Simulation summary

* CaAuBi in F-43m, r2SCAN lattice parameters and atomic positions: LAK + Boltzmann transport with a constant mean free path (remark: the same calculation in r2SCAN missed its lab check; without dispersion, so weakly bound layers or chains may lie too far apart) ordinary Hall coefficient for ωcτ ≪ 1 at 295 K (RH < 0 for electrons) -126 ×10⁻¹⁰ m³/C
* ε-Au3In, r2SCAN cell and atomic positions, with b > c > a: r2SCAN + SOC + Boltzmann transport with a constant mean free path (remark: the same calculation in r2SCAN missed its lab check; the mean Hall coefficient's sign depends on the scattering that is assumed) ordinary RH (B ∥ a, B → 0, 295 K) -0.344 ×10⁻¹⁰ m³/C, ordinary RH (B ∥ b, B → 0, 295 K) 0.777 ×10⁻¹⁰ m³/C, low-field ordinary RH (295 K, H ∥ c) 0.417 ×10⁻¹⁰ m³/C, 295 K ordinary Hall coeff. (low field, avg. over directions, − for electrons, + for holes) 0.283 ×10⁻¹⁰ m³/C
* filled skutterudite LaRu4P12, r2SCAN lattice parameters and atomic positions: r2SCAN + SOC + Boltzmann transport with a constant relaxation time (remark: the same calculation in r2SCAN missed its lab check on Hall coefficients for a constant mean free path) ordinary Hall coefficient for ωcτ ≪ 1 at 295 K (RH < 0 for electrons) 3.72 ×10⁻¹⁰ m³/C
* Ca2Ag7 in Cmcm, at the r2SCAN equilibrium geometry, lattice constants ordered b < a < c: PBEsol + Boltzmann transport with a constant relaxation time (remark: the same calculation in r2SCAN missed its lab check on Hall coefficients for a constant mean free path) ordinary RH (B ∥ a, B → 0, 295 K) 3.35 ×10⁻¹⁰ m³/C, ordinary RH (B ∥ b, B → 0, 295 K) 1.28 ×10⁻¹⁰ m³/C, low-field ordinary RH (295 K, H ∥ c) 4.57 ×10⁻¹⁰ m³/C, 295 K ordinary Hall coeff. (low field, avg. over directions, − for electrons, + for holes) 3.07 ×10⁻¹⁰ m³/C
* La5Pb3P in P6_3/mcm, r2SCAN lattice parameters and atomic positions: LAK + Boltzmann transport with a constant mean free path (remark: the same calculation in r2SCAN missed its lab check; its Fermi surface is small, so slight doping could change this greatly; the mean Hall coefficient's sign depends on the scattering that is assumed) ordinary RH (B ∥ a, B → 0, 295 K) 67.1 ×10⁻¹⁰ m³/C, low-field ordinary RH (295 K, H ∥ c) -237 ×10⁻¹⁰ m³/C, 295 K ordinary Hall coeff. (low field, avg. over directions, − for electrons, + for holes) -34.2 ×10⁻¹⁰ m³/C
* Y2Ir3Ge5 in Ibam, r2SCAN-relaxed structure, c < a < b: r2SCAN + SOC + Boltzmann transport with a constant relaxation time (remark: the same calculation in r2SCAN missed its lab check on Hall coefficients for a constant mean free path) ordinary RH (B ∥ a, B → 0, 295 K) 5.44 ×10⁻¹⁰ m³/C, ordinary RH (B ∥ b, B → 0, 295 K) 0.114 ×10⁻¹⁰ m³/C, low-field ordinary RH (295 K, H ∥ c) 19.0 ×10⁻¹⁰ m³/C, 295 K ordinary Hall coeff. (low field, avg. over directions, − for electrons, + for holes) 8.18 ×10⁻¹⁰ m³/C
* L12 Pt3Ag in Pm-3m, r2SCAN lattice parameters and atomic positions: PBEsol + Boltzmann transport with a constant mean free path (remark: the same calculation in r2SCAN missed its lab check) ordinary Hall coefficient for ωcτ ≪ 1 at 295 K (RH < 0 for electrons) -0.671 ×10⁻¹⁰ m³/C
* TiSb2 in I4/mcm, r2SCAN lattice parameters and atomic positions: r2SCAN + SOC + Boltzmann transport with a constant mean free path (remark: the same calculation in r2SCAN missed its lab check) ordinary RH (B ∥ a, B → 0, 295 K) -66.6 ×10⁻¹⁰ m³/C, low-field ordinary RH (295 K, H ∥ c) 29.5 ×10⁻¹⁰ m³/C, 295 K ordinary Hall coeff. (low field, avg. over directions, − for electrons, + for holes) -34.6 ×10⁻¹⁰ m³/C
* Ca3Pd2 in R-3, r2SCAN lattice parameters and atomic positions: r2SCAN + Boltzmann transport with a constant mean free path (remark: this method missed its lab check; a component's sign depends on the scattering that is assumed; the bands' parts of the mean Hall coefficient nearly cancel, so unequal scattering could change even its sign) ordinary RH (B ∥ a, B → 0, 295 K) 1.35 ×10⁻¹⁰ m³/C, low-field ordinary RH (295 K, H ∥ c) -3.90 ×10⁻¹⁰ m³/C, 295 K ordinary Hall coeff. (low field, avg. over directions, − for electrons, + for holes) -0.400 ×10⁻¹⁰ m³/C
* YPt2B in P6222, r2SCAN structure: HSE06 + Boltzmann transport with a constant mean free path (remark: the same calculation in r2SCAN missed its lab check; the mean Hall coefficient's sign depends on the scattering that is assumed) ordinary RH (B ∥ a, B → 0, 295 K) 20.5 ×10⁻¹⁰ m³/C, low-field ordinary RH (295 K, H ∥ c) 10.9 ×10⁻¹⁰ m³/C, 295 K ordinary Hall coeff. (low field, avg. over directions, − for electrons, + for holes) 17.3 ×10⁻¹⁰ m³/C
* LaNi2Al3 in Cmcm, r2SCAN-relaxed structure, c < b < a: LAK + Boltzmann transport with a constant relaxation time (remark: the same calculation in r2SCAN missed its lab check on Hall coefficients for a constant mean free path; the mean Hall coefficient's sign depends on the scattering that is assumed) ordinary RH (B ∥ a, B → 0, 295 K) 5.24 ×10⁻¹⁰ m³/C, ordinary RH (B ∥ b, B → 0, 295 K) 3.42 ×10⁻¹⁰ m³/C, low-field ordinary RH (295 K, H ∥ c) -5.47 ×10⁻¹⁰ m³/C, 295 K ordinary Hall coeff. (low field, avg. over directions, − for electrons, + for holes) 1.06 ×10⁻¹⁰ m³/C
* tetragonal LaC2 in I4/mmm: RPBE + Boltzmann transport with electron-phonon scattering (remark: the same calculation in r2SCAN missed its lab check on Hall coefficients for a constant mean free path) ordinary RH (B ∥ a, B → 0, 295 K) -3.27 ×10⁻¹⁰ m³/C, low-field ordinary RH (295 K, H ∥ c) -2.59 ×10⁻¹⁰ m³/C, 295 K ordinary Hall coeff. (low field, avg. over directions, − for electrons, + for holes) -3.04 ×10⁻¹⁰ m³/C, phonon-limited μH at 295 K (from directional averages) 16 cm²/Vs
* eta-MgZn2, r2SCAN lattice parameters and atomic positions: r2SCAN + Boltzmann transport with a constant relaxation time (remark: this method missed its lab check on Hall coefficients for a constant mean free path; a component's sign depends on the scattering that is assumed) ordinary RH (B ∥ a, B → 0, 295 K) 8.59 ×10⁻¹⁰ m³/C, low-field ordinary RH (295 K, H ∥ c) 3.34 ×10⁻¹⁰ m³/C, 295 K ordinary Hall coeff. (low field, avg. over directions, − for electrons, + for holes) 6.84 ×10⁻¹⁰ m³/C
* BaCu in P6_3/mmc, r2SCAN lattice parameters and atomic positions: LAK + Boltzmann transport with a constant mean free path (remark: the same calculation in r2SCAN missed its lab check; without dispersion, so weakly bound layers or chains may lie too far apart; a component's sign depends on the scattering that is assumed) ordinary RH (B ∥ a, B → 0, 295 K) -7.41 ×10⁻¹⁰ m³/C, low-field ordinary RH (295 K, H ∥ c) -7.81 ×10⁻¹⁰ m³/C, 295 K ordinary Hall coeff. (low field, avg. over directions, − for electrons, + for holes) -7.54 ×10⁻¹⁰ m³/C
* NaTl-type LiZn in Fd-3m, r2SCAN lattice parameters and atomic positions: LAK + Boltzmann transport with a constant mean free path (remark: the same calculation in r2SCAN missed its lab check) ordinary Hall coefficient for ωcτ ≪ 1 at 295 K (RH < 0 for electrons) 0.522 ×10⁻¹⁰ m³/C
* Hf5Pd9P7 in Amm2, r2SCAN cell and atomic positions, with b > c > a: PBEsol + Boltzmann transport with a constant relaxation time (remark: the same calculation in r2SCAN missed its lab check on Hall coefficients for a constant mean free path; so anisotropic that a polycrystal's value can lie far from the mean) ordinary RH (B ∥ a, B → 0, 295 K) -23.6 ×10⁻¹⁰ m³/C, ordinary RH (B ∥ b, B → 0, 295 K) 1.36 ×10⁻¹⁰ m³/C, low-field ordinary RH (295 K, H ∥ c) 23.0 ×10⁻¹⁰ m³/C, 295 K ordinary Hall coeff. (low field, avg. over directions, − for electrons, + for holes) 0.264 ×10⁻¹⁰ m³/C